First-principles data

r2SCAN + Landauer transport gives interstitially dissolved oxygen at the asymmetric 77° boundary between (9 5̄ 4̄ 3̄) and (3̄ 8 5̄ 7̄) facing planes in hcp ruthenium (site ranked 35 of 116 by stability with a machine-learned interatomic potential (1 = most stable), 1.09 solute atoms/nm²) (remark: this method missed its lab check on pure metals' clean boundaries; the solute changed the boundary's structure; it moved off that site as it relaxed) a ΔRA relative to the clean boundary of 0.078 fΩ m², a specific resistance (resistance × area) of 0.782 fΩ m², an average electron reflection coefficient, incident from the (9 5̄ 4̄ 3̄) grain of 53.8 %, an average electron reflection coefficient, incident from the (3̄ 8 5̄ 7̄) grain of 57.2 % and a ballistic Landauer conductance per unit area of 0.7090 ×10¹⁵ S/m². r2SCAN + Landauer transport gives O at the Σ5 (001) twist grain boundary in bcc Mo (interstitial, 1.01 solute atoms per nm²) (remark: this method missed its lab check on pure metals' clean boundaries; may not be converged) a ΔRA relative to the clean boundary of 0.060 fΩ m², a specific resistance (resistance × area) of 1.17 fΩ m², a mean electron reflection probability of 59.2 % and a ballistic Landauer conductance per unit area of 0.5049 ×10¹⁵ S/m². PBEsol + Landauer transport predicts that Ti at the Σ3 (111)[1-10] symmetric tilt grain boundary (coherent twin) in fcc Cu (substituting for Cu, 3.01 solute atoms per nm²) (remark: the same calculation in r2SCAN missed its lab check on pure metals' clean boundaries; the solute hardly binds there; the solute's site lies off the boundary plane; may not be converged) has a ΔRA relative to the clean boundary of 0.502 fΩ m², a specific resistance (resistance × area) of 0.529 fΩ m², a mean electron reflection probability of 37.1 % and a ballistic Landauer conductance per unit area of 0.7015 ×10¹⁵ S/m².